Calculated properties

Within r²SCAN+rVV10, a Ge2SSe(10-17) slab in R3m, no. 160 is found to have a γ_surf of 0.4 J m-2.

Within r²SCAN, the (170) surface of ReMn2B in Cmcm is found to have a γ_surf of 3.1 J m-2.

Within r²SCAN, B4DyMg in Cmmm, no. 65 is found to have a phonon-limited resistivity along the most conductive direction at 300 K of 5.37 μΩ-cm, a resistivity anisotropy ρ_max/ρ_min of 4.23, a phonon contribution to the resistivity at 77 K (Ziman formula, r2SCAN meta-GGA) of 0.73 μΩ-cm, a phonon-limited (1/ρ)(dρ/dT) at T = 300 K from r2SCAN of 0.537 % per K, a τ_Drude (300 K, r2SCAN) of 23.5 fs and an intraband plasma energy at the r2SCAN level of 4.48 eV.

Within r²SCAN+rVV10, InSbSn3 in Imm2, no. 44 is found to have a crystal density of 5.63 g/cc, an energy relative to competing phases of 19 meV/atom, a cohesive energy (E_coh) of 3.19 eV atom⁻¹ and a D(E_F) of 0.00 per eV per atom.

Within r²SCAN+U, a GeMnO5Ti(0 1 -1) slab in P-1, no. 2 is found to have a γ_surf of 1.0 J m-2.

Within r²SCAN, KBa11Ru4H24O3F in P4/m is found to have an incompressibility of 54 GPa.

GaPtTa in P63/mmc, no. 194 was studied in r²SCAN, where its incompressibility equals 218 GPa.

Within r²SCAN+rVV10, an As4Ga2MgSi(0 0 1) slab in I-42m, no. 121 is found to have a γ_surf of 1.0 J m-2.

Within r²SCAN+rVV10, Ag3LiO6Si2 in C2/m, no. 12 is found to have a modulus of rigidity (G) of 65 GPa and an E-modulus of 173 GPa.

Within r²SCAN+rVV10, As2Hf3Ru3Te in P-62m, no. 189 is found to have a net magnetization of 0.0 Bohr magnetons per atom.

Within GGA-PBEsol, AgCuDy2 in Fm-3m, no. 225 is found to have a resistivity of a square wire of width 8 nm at 300 K of 27.2 μΩ-cm.

Within r²SCAN, CdGe3Te4 in R3m, no. 160 is found to have a crystal density of 6.19 g/cc, an energy relative to competing phases of 62 meV/atom, a cohesive energy (E_coh) of 2.85 eV atom⁻¹ and a D(E_F) of 0.06 per eV per atom.

Within rev-vdW-DF2, Ag8BrCl in Amm2, no. 38 is found to have an energy barrier for interlayer sliding of 5.97 meV Å⁻² and an energy barrier for interlayer sliding at the more resistant gap if two exist of 5.97 meV Å⁻².

Within r²SCAN+U, Mg4VO5 in R-3m is found to have a maximum local magnetic moment of 2.16 μB, a saturation magnetization of 0.00 T and a ferromagnetic stabilization energy relative to the lowest competing magnetic order of -420 meV per magnetic atom.

As4Mo3S6Se2Si4 in Cm, no. 8 was studied in r²SCAN, where its high-frequency dielectric constant equals 9.54, its minimum optical vibrational frequency equals 64 cm⁻¹, its maximum zone-center phonon frequency with LO-TO splitting equals 523 cm⁻¹, its maximum principal refractive index n_max equals 3.40 and its average Mo BEC equals -2.40 e.

Within r²SCAN, AlBr3Cl2SeTeY2 in P-1, no. 2 is found to have a cell volume per atom of 34 Å^3/atom.

GeHgSe3 in C2221, no. 20 (wavelength: 470, thickness: 400, diameter: 20, bias: 0.8, gap: HSE06, bands: semilocal) was studied in HSE06, with r²SCAN's spin-orbit correction, where its computed photodiode band gap equals 1.61 eV.

The (01-16) surface of Zn3HfTi2N6 in P3m1 was studied in GGA-PBEsol, where its γ_surf equals 1.3 J m-2.

AgAs4InSi2 in I-4, no. 82 was studied in r²SCAN, where its net magnetization equals 0.0 Bohr magnetons per atom.

BaY2ZrTe6 in P-31m was studied in r²SCAN, where its net magnetization equals 0.0 Bohr magnetons per atom.

The (111) surface of WMo2Tc3Al in P4/nmm was studied in r²SCAN, where its work function equals 4.5 eV.

Within r²SCAN+U, a Ni3O8Pb2(1 1 0) slab in C2/m, no. 12 (spin-restricted) is found to have a γ_surf of 0.8 J m-2.

Within HSE, BaCaSi in Pnma, no. 62 is found to have a computed band gap of 0.7 eV.

Within anisotropic Eliashberg theory in r²SCAN, Mn5Si3-type Si3Zr5 in P63/mcm, no. 193 is found to have an anisotropic Eliashberg T_c (r2SCAN, with any spin-orbit correction) of 0.0 K.